DFT results

## TiO₂ in the rutile structure with Y on 2 of the Ti sites and 1 O site left vacant in 8 formula units, lowest-energy arrangement considered, (101) film with in-plane lattice parameters fixed to those of RuO₂, SG P1
r²SCAN+rVV10 results
remark: not checked against measurements; the rutile cell is partly reconstructed
effective coordination number of Y: 6.7
largest displacement of Y from its ideal site: 0.53 Å
largest displacement of O from its ideal site: 0.81 Å

## an interstitial O2 molecule in amorphous In-Ga-Zn oxide (In:Ga:Zn = 2:3:1), at a site beside a void where it rests at charge 0 as a triplet O2 molecule, with O bonded to In at 2.53 Å, and O bonded to no metal
HSE06 (relaxed in HSE06) results
remark: a learned potential made the glass; not checked against measurements, and a related check on crystals missed; one site in one model
effective correlation energy U: 0.30 eV

## low-density amorphous InGaZnO₄ (5.53 g/cm³), Zn atom (bonded to 4 O; 3.14 Å from the defect) at an O vacancy (charge 0; the missing O was bonded to 1 Ga and 2 Zn; nearest metals Ga at 1.4 Å, Zn at 1.8 Å, Ga at 2.9 Å, Zn at 3.1 Å and Ga at 3.8 Å)
r²SCAN results
remark: such values missed their lab check; a learned potential made the glass
quadrupole coupling C_Q of ⁶⁷Zn: 34.7 MHz
field-gradient asymmetry η: 0.69

## an O vacancy with added Cl near the interface of amorphous Al2O3 on amorphous InGaZnO4, 0.4 Å into the amorphous Al2O3 from interface 2
HISS results
remark: one site in one model; shallow levels aren't counted
stable charge across the gap of amorphous InGaZnO4: 1 e

## one Cu atom adsorbed on two Au monolayers grown pseudomorphically on Ru(0001)
transition-state theory on RPBE with r²SCAN+rVV10's prefactor results
remark: not checked against measurements; the added element's arrangement is assumed
rate per path of hopping in the easiest direction (25 °C): 1.7e+09 s⁻¹
rate per path of hopping in the easiest direction (100 °C): 7.4e+09 s⁻¹
rate per path of hopping in the easiest direction (250 °C): 4e+10 s⁻¹
rate per path of hopping in the easiest direction (400 °C): 1e+11 s⁻¹

## gas-phase dissociation AlMe2(SiH3) → AlMe2 + SiH3
r²SCAN-D4//ωB97X-D3(BJ) results
remark: not checked against measurements
bond dissociation energy at 0 K: 2.80 eV

## elementary step Si₂H₆* + I* → SiH₃SiH₂* + HI* on Mo(111)
r²SCAN+rVV10//rev-vdW-DF2 results
remark: not checked against measurements
reaction energy (each species adsorbed separately): 0.89 eV

## C dangling bond (backed by three Si) with added OH near the interface of SiO2 on the polar faces of 4H-SiC, depth 0.9 Å in the 4H-SiC, SiO₂ on C-face (0001̄), interface 2
HSE06 results
remark: one site in one model; the site was built around H, so may be tight; a lower structure may be missing; not checked against measurements
binding energy (positive if bound) relative to a free OH radical (charge +1 before and after): 3.36 eV
binding energy (positive if bound) relative to a free OH radical (charge 0 before and after): 3.22 eV
binding energy (positive if bound) relative to a free OH radical (Fermi level at the VBM of 4H-SiC): 3.22 eV
binding energy (positive if bound) relative to a free OH radical (Fermi level at mid-gap of 4H-SiC): 3.22 eV
binding energy (positive if bound) relative to a free OH radical (Fermi level at the CBM of 4H-SiC): 1.92 eV

## cubic O₃Y₂, Naᵢ, at the energy minimum of the migration path
r²SCAN results
remark: a rival form or path lies close; not checked against measurements
relaxation volume (charge +1, Fermi level at the valence band top): 6.7 Å³
relaxation volume (charge +1, Fermi level at the conduction band bottom): 11.1 Å³

## an isolated pair of neutral S and Rb atoms, lowest electronic state found, the interaction energy over the bare nuclei's repulsion
scalar-relativistic r²SCAN results
remark: not checked against measurements
screening function (0.5 Å apart): 0.0691
screening function (0.6 Å apart): 0.0467
screening function (0.7 Å apart): 0.0336
screening function (0.8 Å apart): 0.0253
screening function (0.9 Å apart): 0.0192
screening function (1 Å apart): 0.0143

## gaseous In(OtBu)3
PBE0-D3(BJ) results
dipole moment: 0.01 D
HOMO energy: -7.45 eV
computed HOMO-LUMO gap: 6.08 eV
zero-point energy: 986.5 kJ/mol
standard entropy at 298 K: 637 J/(mol K)
harmonic wavenumber of the strongest infrared band: 1215 cm-1

## excess Ta atom in non-crystalline Ta₄N, seeded in the largest open-volume sites and relaxed, site-averaged
RPBE on r²SCAN geometries results
remark: the same calculation in r2SCAN missed its lab check; a learned potential made the glass; other atoms move most in some hops; single hops understate the barrier to diffusion
barrier of the easiest single hop: 2.21 eV
solution energy at the easiest hop's saddle (against bulk Ta): 2.44 eV

## SiO₂ (amorphous, 4.1 surface OH per nm²), C atom (in C4H10O2Si; bonded to 3 H and C; one of 2 alike) of the adsorbed product of the step O-H* + O-Si(OEt)3* → (O)2Si(OEt)2* + EtOH (earlier: Si(OEt)4 binds at O-H and loses OEt as EtOH), 0.69 nm⁻² coverage
r²SCAN+rVV10 results
remark: one small patch, and a learned potential made the glass; the surface is metastable, as it has a lower form; the product may have lower forms
bond length C-H: 1.09 Å
bond length C-C: 1.51 Å
height above the adsorbate-free surface's top heavy atom: 2.1 Å

## wurtzite AlN alloyed with Lu at 16.7% of the cation sites, (0001) monodomain film, in-plane biaxial strain 0%, a single quasi-random Al₄₀Lu₈N₄₈ configuration
r²SCAN+rVV10 results
clamped-ion piezoelectric constant e33: -0.47 C/m²
internal-strain part of the piezoelectric constant e33: 2.32 C/m²
clamped-ion elastic constant C33: 415 GPa

## gas-phase reaction SiH₂I₂ + N₂H₄ → SiH₂INHNH₂ + HI
r²SCAN-D4//ωB97X-D3(BJ) results
reaction enthalpy at 298 K: 10.3 kJ/mol

## non-crystalline Ga-Zn oxide of metal composition Ga:Zn = 5:1, Ga atom (bonded to 4 O at 1.83 to 1.88 Å), pristine structure from quench run 2
r²SCAN with semicore states results
remark: such values missed their lab check; a learned potential made the glass
quadrupole coupling C_Q of ⁷¹Ga: 21.7 MHz

## Au (Fm3̄m), under uniaxial tension along [111], all other stress components relaxed
r²SCAN results
remark: past the first instability in r2SCAN
lowest phonon frequency (over a small supercell's wavevectors without the translations, negative if imaginary, at 7.5% tensile strain): 0.72 THz
lowest phonon frequency (over a small supercell's wavevectors without the translations, negative if imaginary, at 10% tensile strain): 0.37 THz
lowest phonon frequency (over a small supercell's wavevectors without the translations, negative if imaginary, at 15% tensile strain): -0.48 THz

## single gas-phase pair of neutral Sr and Pb atoms, spin treatment: unrestricted, state: lowest found
scalar-relativistic r²SCAN results
expectation value of S² (0.8 Å apart): 0.00
expectation value of S² (0.9 Å apart): 0.00
expectation value of S² (1 Å apart): 0.00
expectation value of S² (1.1 Å apart): 0.00
expectation value of S² (1.2 Å apart): 0.00
expectation value of S² (1.3 Å apart): 0.00

## Ta(NH)Br₃* + H* → Ta(NH)Br₂* + HBr* on the N-terminated ε-TaN(101̄1) surface
RPBE//rev-vdW-DF2 results
remark: this method puts whole depositions too far uphill
reaction energy (each species adsorbed separately): 1.32 eV

## (2×1) phase of H-covered Si(001), reaction Si3H8(g) + H* → SiH3* + Si2H6(g) (exchange with a surface group; the molecule's Si atom gives one of its own H atoms to the leaving group, and takes the surface's) at a surface Ge atom next to Ge, 2.36 nm² simulation cell
ωB97M-V//r²SCAN+rVV10 with a CCSD(T) cluster correction results
remark: not checked against measurements
adsorption energy before reaction (negative if bound): -0.61 eV
reaction energy (from the separated reactants to the separated products): -0.42 eV
reaction energy (from the separated reactants to the adsorbed products, before desorption): -0.75 eV
desorption energy of the gaseous product: 0.34 eV

## Ni-substituting Mn at the [001] symmetric tilt Σ5 (310) grain boundary in CsCl-type NiAl, substitutional at the most compressed Ni site, one solute per 0.78 nm²
r²SCAN results
remark: not checked against measurements
segregation energy from a substitutional site in bulk NiAl (negative if bound): 0.00 eV

## gas-phase reaction Cu(nacnac)2 → Cu(nacnac) + nacnac, nacnac: N,N'-dimethyl-2,4-pentanediiminato
a collision-limit estimate on PBE0-D3(BJ) results
remark: not checked against measurements
log10 of an upper bound on the high-pressure rate constant in s⁻¹ (200 °C): -7.2
log10 of an upper bound on the high-pressure rate constant in s⁻¹ (300 °C): -2.2
log10 of an upper bound on the high-pressure rate constant in s⁻¹ (400 °C): 1.3

## polar o-ZrO₂ with 6.25% of the cations replaced by Ce, -1% biaxial strain relative to the polar phase's (111) plane, lowest-energy orientation for this phase, one Zr₃₀Ce₂O₆₄ SQS cell
r²SCAN results
remark: not checked against measurements
energy relative to the polar Pca21 film: 0.0 meV per formula unit

## Ge₂Sc (Cmcm), relaxed using the r2SCAN functional, c the shortest axis and b the longest
PBEsol results
product ρλ of resistivity and mean free path (constant mean free path, along a): 12.7 ×10⁻¹⁶ Ω m²
product ρλ of resistivity and mean free path (constant mean free path, along b): 19.3 ×10⁻¹⁶ Ω m²
product ρλ of resistivity and mean free path (constant mean free path, along c): 9.47 ×10⁻¹⁶ Ω m²
product ρλ of resistivity and mean free path (constant mean free path, from the conductivity's mean over directions): 12.7 ×10⁻¹⁶ Ω m²